Calculations on MoCo4Al5 in No. 123 with PET-OMat-S (machine-learned potential) yield a volume of 12.3 Å³ per atom.